Calculated properties

r2SCAN run on La2CuGe (space group P21/m, No. 11) finished: elastic constant (C11) = 83.9 GPa, elastic constant (C12) = 31.6 GPa, elastic constant (C13) = 42.6 GPa, elastic constant (C22) = 99.9 GPa, elastic constant (C23) = 40.8 GPa, elastic constant (C33) = 75.4 GPa
r2SCAN run on NiPd (space group C2/m, No. 12) finished: elastic constant (C11) = 291 GPa, elastic constant (C12) = 136 GPa, elastic constant (C13) = 149 GPa, elastic constant (C22) = 306 GPa, elastic constant (C23) = 148 GPa, elastic constant (C33) = 245 GPa
r2SCAN+rVV10 run on Ge2Te3 (space group R-3m, No. 166) finished: elastic constant (C11) = 72.9 GPa, elastic constant (C12) = 40.6 GPa, elastic constant (C13) = 21.0 GPa, elastic constant (C33) = 33.2 GPa, elastic constant (C44) = 3.7 GPa, elastic constant (C14) = -5.1 GPa
r2SCAN run on elpasolite Cs2NaBiF6 finished: elastic constant (C11) = 66.2 GPa, elastic constant (C12) = 22.2 GPa, elastic constant (C44) = 18.0 GPa
r2SCAN run on Ca3Al2TiO8 (space group P21) finished: elastic constant (C11) = 312 GPa, elastic constant (C12) = 79.1 GPa, elastic constant (C13) = 127 GPa, elastic constant (C22) = 298 GPa, elastic constant (C23) = 98.4 GPa, elastic constant (C33) = 253 GPa
r2SCAN run on La8Rh3IrAu4 (space group R-3m, No. 166) finished: elastic constant (C11) = 95.2 GPa, elastic constant (C12) = 45.9 GPa, elastic constant (C13) = 51.3 GPa, elastic constant (C33) = 84.6 GPa, elastic constant (C44) = 31.5 GPa, elastic constant (C14) = -10.7 GPa
r2SCAN run on BaSc2Si3O10 (space group P21/m, No. 11) finished: elastic constant (C11) = 209 GPa, elastic constant (C12) = 77.2 GPa, elastic constant (C13) = 87.0 GPa, elastic constant (C22) = 173 GPa, elastic constant (C23) = 68.4 GPa, elastic constant (C33) = 233 GPa
r2SCAN+rVV10 run on SrSc2Te4 (space group Pnma) finished: elastic constant (C44) = 32.9 GPa, elastic constant (C55) = 21.4 GPa, elastic constant (C66) = 24.4 GPa
r2SCAN run on Ca2LaSbO6 (space group P21/c, No. 14) finished: elastic constant (C46) = 4.5 GPa
r2SCAN+rVV10 run on InAl4Te7 (space group Pmn21, No. 31) finished: elastic constant (C44) = 5.9 GPa, elastic constant (C55) = 13.4 GPa, elastic constant (C66) = 11.5 GPa
r2SCAN run on ZrPd2Au (space group I4/mmm) finished: elastic constant (C11) = 240 GPa, elastic constant (C12) = 158 GPa, elastic constant (C13) = 139 GPa, elastic constant (C33) = 257 GPa, elastic constant (C44) = 83.9 GPa, elastic constant (C66) = 96.7 GPa
r2SCAN+rVV10 run on C18H16CdN14O2 (space group P-1, No. 2) finished: elastic constant (C44) = 25.8 GPa, elastic constant (C55) = 6.6 GPa, elastic constant (C66) = 7.7 GPa, elastic constant (C14) = 2.5 GPa, elastic constant (C15) = 0.2 GPa, elastic constant (C16) = -2.0 GPa